First-principles data

When CsK2YNb2O8 (P-3m1) is calculated with LDA (remark: doubtful: it includes the strain energy of another functional's geometry), the mixing energy relative to K₃YNb₂O₈ and Cs₃YNb₂O₈ in the P3̄m1 structure is -13.94 meV/atom.